When a neutral N vacancy (site 1 of 8) in Y3Sc5N8 (Pm) (32-atom cell) is calculated with AM05, the calculated gap between filled and empty levels is 0.000 eV.
We ran r2SCAN+rVV10 on a substitutional sulfur impurity at the nitrogen site in InTi3N (R-3m) (1 in 7) and found that its calculated gap between filled and empty levels is 0.000 eV.